First-principles data

Crystal & Space group & Method & Remark & Result \\
\hline
CaAgSn2 & P4/nmm & vdW-DF-cx & - & DOS near E$_F$ (about ±0.2 eV) 0.484 states/eV per atom \\
Ta2MoSi2 & P4/mbm & r2SCAN meta-GGA & - & c$_{33}$ 316.8 GPa; c$_{44}$ 163.3 GPa; Voigt-Reuss-Hill Poisson ratio ν$_{VRH}$ 0.258; longitudinal sound speed in the polycrystalline material 6.032 km s⁻¹; speed of sound (shear waves, polycrystal) 3.443 km s⁻¹; Debye temperature from elastic wave velocities 460.1 K \\
orthorhombic W$_2$B$_3$ & Cmcm & MACE-MPA-0 (machine-learned potential) & without LO-TO splitting & highest-frequency Γ mode without LO–TO splitting 798 1/cm \\
monoclinic Cu$_2$ZnSiSSe$_3$ & Cc & r2SCAN meta-GGA & - & cell volume per atom 20 Å3/atom \\
trigonal InAlWSe$_6$ & P-31c & PET-MAD-S 1.6 (machine-learned potential) & - & cell volume per atom 23 Å3/atom \\
tetragonal Hg$_2$SiS$_4$ & I-42m & vdW-DF2 & - & c$_{13}$ 36.55 GPa; c$_{33}$ 51.64 GPa; c$_{44}$ 20.24 GPa; Voigt-Reuss-Hill Poisson ratio ν$_{VRH}$ 0.355; longitudinal sound speed in the polycrystalline material 3.332 km s⁻¹; speed of sound (shear waves, polycrystal) 1.579 km s⁻¹ \\
trigonal KZnCoH$_6$ & P312 & PET-OMat-S (machine-learned potential) & - & cell volume per atom 11 Å3/atom \\
trigonal In$_3$Ga$_5$Se$_5$S$_3$ & P3m1 & PBEsol+D3 & - & calculated E$_g$^dir 0.873 eV \\